First-principles data

Ca3BaO4 [P63/mmc] was studied in PBEsol, where its elastic modulus C33 equals 247.3 GPa, its elastic modulus C44 equals 33.81 GPa, its largest normal-mode wavenumber at the simulation cell's Brillouin-zone center equals 571.3 cm-1, its Poisson's ratio (Voigt–Reuss–Hill average) equals 0.301, its polycrystalline longitudinal sound velocity equals 5.962 km s⁻¹ and its aggregate shear-wave velocity VS equals 3.180 km s⁻¹.
BiAu3S4 [I-42m] was studied in HSE06, where its elastic modulus C33 equals 76.97 GPa, its elastic modulus C44 equals 17.68 GPa, its Poisson's ratio (Voigt–Reuss–Hill average) equals 0.419, its polycrystalline longitudinal sound velocity equals 3.292 km s⁻¹, its aggregate shear-wave velocity VS equals 1.232 km s⁻¹ and its Debye temperature from elastic constants equals 143.8 K.
NiRh2ScB [P4/mmm] was studied in HSE06, where its elastic modulus C33 equals 361.9 GPa, its elastic modulus C44 equals 70.12 GPa, its Poisson's ratio (Voigt–Reuss–Hill average) equals 0.295, its polycrystalline longitudinal sound velocity equals 6.385 km s⁻¹, its aggregate shear-wave velocity VS equals 3.445 km s⁻¹ and its Debye temperature from elastic constants equals 488.7 K.
Within PBEsol, MgCaS2O8 [P-3m1] is found to have an elastic modulus C33 of 104.8 GPa, an elastic modulus C44 of 39.75 GPa, a Poisson's ratio (Voigt–Reuss–Hill average) of 0.288, a polycrystalline longitudinal sound velocity of 6.774 km s⁻¹, an aggregate shear-wave velocity VS of 3.694 km s⁻¹ and a Debye temperature from elastic constants of 531.2 K.
Al3ZnTi2 [R-3m] was studied in PBEsol, where its elastic modulus C33 equals 259.7 GPa, its elastic modulus C44 equals 99.65 GPa, its Poisson's ratio (Voigt–Reuss–Hill average) equals 0.173, its polycrystalline longitudinal sound velocity equals 7.616 km s⁻¹, its aggregate shear-wave velocity VS equals 4.787 km s⁻¹ and its Debye temperature from elastic constants equals 632.3 K.
Al3NiPtCoZr3 [P-6] was studied in PBEsol, where its elastic modulus C33 equals 178.5 GPa, its elastic modulus C44 equals 100.2 GPa, its Poisson's ratio (Voigt–Reuss–Hill average) equals 0.323, its polycrystalline longitudinal sound velocity equals 5.617 km s⁻¹, its aggregate shear-wave velocity VS equals 2.870 km s⁻¹ and its Debye temperature from elastic constants equals 379.4 K.
Within PBEsol, V2MoC2 [R-3m] is found to have an elastic modulus C33 of 432.9 GPa, an elastic modulus C44 of 112.3 GPa, a Drude plasma energy ħω_p averaged over directions of 5.511 eV, an ab-plane unscreened plasma frequency of 5.367 eV, a free-carrier plasma energy in the c direction of 5.790 eV and a direction-averaged ρλ of 6.562 10⁻¹⁶ Ω m².
CuLa2 [I4/mcm] was studied in PBEsol, where its elastic modulus C33 equals 34.41 GPa, its elastic modulus C44 equals 4.50 GPa, its Drude plasma energy ħω_p averaged over directions equals 3.614 eV, its ab-plane unscreened plasma frequency equals 3.567 eV, its free-carrier plasma energy in the c direction equals 3.707 eV and its direction-averaged ρλ equals 12.91 10⁻¹⁶ Ω m².
In2Zn5S8 [I-4m2] was studied in PBEsol, where its elastic modulus C33 equals 81.16 GPa, its elastic modulus C44 equals 38.45 GPa, its Poisson's ratio (Voigt–Reuss–Hill average) equals 0.296, its polycrystalline longitudinal sound velocity equals 4.717 km s⁻¹, its aggregate shear-wave velocity VS equals 2.540 km s⁻¹ and its Debye temperature from elastic constants equals 305.5 K.
Rb2PoCl6 [I4/m] was studied in PBEsol, where its elastic modulus C33 equals 14.77 GPa, its elastic modulus C44 equals 2.77 GPa, its Poisson's ratio (Voigt–Reuss–Hill average) equals 0.335, its polycrystalline longitudinal sound velocity equals 2.022 km s⁻¹, its aggregate shear-wave velocity VS equals 1.008 km s⁻¹ and its Debye temperature from elastic constants equals 107.2 K.
Within PBEsol, AgTl2GaF6 [P-3m1] is found to have an elastic modulus C33 of 64.35 GPa, an elastic modulus C44 of 2.13 GPa and a Poisson's ratio (Voigt–Reuss–Hill average) of 0.296.
Be2MgP2 [P-3m1] was studied in PBEsol, where its elastic modulus C33 equals 184.1 GPa, its elastic modulus C44 equals 42.40 GPa, its Poisson's ratio (Voigt–Reuss–Hill average) equals 0.234, its polycrystalline longitudinal sound velocity equals 8.403 km s⁻¹, its aggregate shear-wave velocity VS equals 4.954 km s⁻¹ and its Debye temperature from elastic constants equals 677.0 K.
Cu2MgSiTe4 [I-42m] was studied in r2SCAN, where its elastic modulus C33 equals 68.93 GPa, its elastic modulus C44 equals 31.03 GPa, its Poisson's ratio (Voigt–Reuss–Hill average) equals 0.332, its polycrystalline longitudinal sound velocity equals 4.192 km s⁻¹, its aggregate shear-wave velocity VS equals 2.102 km s⁻¹ and its Debye temperature from elastic constants equals 231.8 K.
Within PBEsol, Ti3Cu2Al [P4/mmm] is found to have an elastic modulus C33 of 190.5 GPa, an elastic modulus C44 of 95.93 GPa, a Drude plasma energy ħω_p averaged over directions of 4.410 eV, an ab-plane unscreened plasma frequency of 4.823 eV, a free-carrier plasma energy in the c direction of 3.438 eV and a direction-averaged ρλ of 9.421 10⁻¹⁶ Ω m².
CdIr2Ba [R-3m] was studied in HSE06, where its elastic modulus C33 equals 120.7 GPa, its elastic modulus C44 equals 8.25 GPa and its Poisson's ratio (Voigt–Reuss–Hill average) equals 0.343.
CuPdLa2Ge2 [P-6m2] was studied in HSE06, where its elastic modulus C33 equals 115.0 GPa, its elastic modulus C44 equals 39.62 GPa, its Poisson's ratio (Voigt–Reuss–Hill average) equals 0.298, its polycrystalline longitudinal sound velocity equals 4.358 km s⁻¹, its aggregate shear-wave velocity VS equals 2.337 km s⁻¹ and its Debye temperature from elastic constants equals 274.2 K.
Within SG4, Na2Li2SrP2 [R-3m] is found to have an elastic modulus C33 of 57.44 GPa, an elastic modulus C44 of 27.58 GPa, a Poisson's ratio (Voigt–Reuss–Hill average) of 0.184, a polycrystalline longitudinal sound velocity of 5.604 km s⁻¹, an aggregate shear-wave velocity VS of 3.486 km s⁻¹ and a Debye temperature from elastic constants of 418.1 K.
Within PBEsol, Ga4Ta2Sc [I4/mmm] is found to have an elastic modulus C33 of 268.5 GPa, an elastic modulus C44 of 74.17 GPa, a Poisson's ratio (Voigt–Reuss–Hill average) of 0.258, a polycrystalline longitudinal sound velocity of 5.038 km s⁻¹, an aggregate shear-wave velocity VS of 2.879 km s⁻¹ and a Debye temperature from elastic constants of 371.6 K.
W2GaAlLu2O12 [P-3] was studied in PBEsol, where its elastic modulus C33 equals 142.7 GPa, its elastic modulus C44 equals 63.91 GPa, its Poisson's ratio (Voigt–Reuss–Hill average) equals 0.207, its polycrystalline longitudinal sound velocity equals 4.752 km s⁻¹, its aggregate shear-wave velocity VS equals 2.888 km s⁻¹ and its Debye temperature from elastic constants equals 425.0 K.
tetragonal zircon BiVO4 [I41/amd] was studied in r2SCAN, where its elastic modulus C33 equals 286.4 GPa, its elastic modulus C44 equals 36.96 GPa, its Poisson's ratio (Voigt–Reuss–Hill average) equals 0.364, its polycrystalline longitudinal sound velocity equals 5.306 km s⁻¹, its aggregate shear-wave velocity VS equals 2.457 km s⁻¹ and its Debye temperature from elastic constants equals 338.9 K.
Within PBEsol, ScCa2S3 [P-3m1] is found to have an elastic modulus C33 of 132.9 GPa, an elastic modulus C44 of 64.78 GPa, a Poisson's ratio (Voigt–Reuss–Hill average) of 0.222, a polycrystalline longitudinal sound velocity of 6.892 km s⁻¹, an aggregate shear-wave velocity VS of 4.121 km s⁻¹ and a Debye temperature from elastic constants of 498.7 K.
Au2SrBa4O8 [I4/mmm] was studied in PBEsol, where its elastic modulus C33 equals 168.5 GPa, its elastic modulus C44 equals 30.77 GPa and its Poisson's ratio (Voigt–Reuss–Hill average) equals 0.343.
W2Ta2CN3 [P3m1] was studied in PBEsol, where its elastic modulus C33 equals 812.9 GPa, its elastic modulus C44 equals 203.7 GPa, its Poisson's ratio (Voigt–Reuss–Hill average) equals 0.247, its polycrystalline longitudinal sound velocity equals 6.636 km s⁻¹, its aggregate shear-wave velocity VS equals 3.846 km s⁻¹ and its Debye temperature from elastic constants equals 581.6 K.
HfW4Se10 [P-3m1] was studied in GFN1-xTB (tight binding), where its elastic modulus C33 equals 71.37 GPa, its elastic modulus C44 equals 18.90 GPa and its Poisson's ratio (Voigt–Reuss–Hill average) equals 0.248.
AlKSi [P-6m2] was studied in PBEsol, where its elastic modulus C33 equals 43.14 GPa, its elastic modulus C44 equals 11.78 GPa, its Poisson's ratio (Voigt–Reuss–Hill average) equals 0.223, its polycrystalline longitudinal sound velocity equals 5.919 km s⁻¹, its aggregate shear-wave velocity VS equals 3.535 km s⁻¹ and its Debye temperature from elastic constants equals 384.5 K.
Within PBEsol, GaNaGe [P63/mmc] is found to have an elastic modulus C33 of 30.35 GPa, an elastic modulus C44 of 10.23 GPa, a Poisson's ratio (Voigt–Reuss–Hill average) of 0.218, a polycrystalline longitudinal sound velocity of 4.086 km s⁻¹, an aggregate shear-wave velocity VS of 2.454 km s⁻¹ and a Debye temperature from elastic constants of 283.4 K.
AlGa2AgLa [I-4m2] was studied in r2SCAN, where its elastic modulus C33 equals 148.0 GPa, its elastic modulus C44 equals 63.27 GPa, its Poisson's ratio (Voigt–Reuss–Hill average) equals 0.236, its polycrystalline longitudinal sound velocity equals 4.806 km s⁻¹, its aggregate shear-wave velocity VS equals 2.824 km s⁻¹ and its Debye temperature from elastic constants equals 340.8 K.
Within PBEsol, InZn3LaCa [P3m1] is found to have an elastic modulus C33 of 53.99 GPa, an elastic modulus C44 of 27.60 GPa, a Poisson's ratio (Voigt–Reuss–Hill average) of 0.274, a polycrystalline longitudinal sound velocity of 3.763 km s⁻¹, an aggregate shear-wave velocity VS of 2.100 km s⁻¹ and a Debye temperature from elastic constants of 244.9 K.
Within HSE06, TiScN [P-6m2] is found to have an elastic modulus C33 of 281.2 GPa, an elastic modulus C44 of 61.97 GPa, a Poisson's ratio (Voigt–Reuss–Hill average) of 0.220, a polycrystalline longitudinal sound velocity of 7.877 km s⁻¹, an aggregate shear-wave velocity VS of 4.717 km s⁻¹ and a Debye temperature from elastic constants of 648.4 K.
SnZrTe [P4/nmm] was studied in PBEsol, where its elastic modulus C33 equals 185.9 GPa, its elastic modulus C44 equals 59.00 GPa, its Poisson's ratio (Voigt–Reuss–Hill average) equals 0.236, its polycrystalline longitudinal sound velocity equals 4.680 km s⁻¹, its aggregate shear-wave velocity VS equals 2.750 km s⁻¹ and its Debye temperature from elastic constants equals 316.0 K.
Cu2Au3Zr3 [P-62m] was studied in PBEsol, where its elastic modulus C33 equals 163.7 GPa, its elastic modulus C44 equals 60.86 GPa, its Poisson's ratio (Voigt–Reuss–Hill average) equals 0.349, its polycrystalline longitudinal sound velocity equals 4.278 km s⁻¹, its aggregate shear-wave velocity VS equals 2.062 km s⁻¹ and its Debye temperature from elastic constants equals 265.6 K.
Within PBEsol, moncheite (PtTe2) is found to have an elastic modulus C33 of 64.72 GPa, an elastic modulus C44 of 39.46 GPa, a Poisson's ratio (Voigt–Reuss–Hill average) of 0.251, a polycrystalline longitudinal sound velocity of 3.374 km s⁻¹, an aggregate shear-wave velocity VS of 1.946 km s⁻¹ and a Debye temperature from elastic constants of 222.1 K.